Computed values

According to PBE+rVV10L, an ultrathin sheet of ordered HfS₀.₅SeTe₀.₅ (space group Pm) (4 monolayers) (remark: doubtful) has a density of states within about 0.2 eV of the Fermi level of 0.104 states/eV per atom.